Computed values

| crystal | case | method | remark | harmonic wavenumber [cm-1] |
|---|---|---|---|---|
| α-cristobalite SiO2(101) slab bearing 4.9 single silanols (≡Si-OH) per square nanometer of surface | band of the O-H stretch of hydrogen-bonded OH bonded to Si (one mode per cell) at the reacting site after the step Hf-O-H* + SiMe3(NMe2) → Hf-O-SiMe3* + HNMe2 (earlier: HfCl4 binds at O-H and loses Cl as HCl, then H2O replaces the grafted group's Cl with OH, releasing HCl (three times)), 1.6 nm² supercell | GGA-PBEsol | such values missed their lab check in r2SCAN+rVV10; another conformer than in r2SCAN+rVV10; the product may have lower forms | 3041 |